Computed values

Within r²SCAN, CoSb2-type iridium dinitride (+1.5% uniaxial strain along [100]) (remark: without LO-TO splitting) is found to have a highest-frequency Γ mode without LO–TO splitting of 861 cm⁻¹.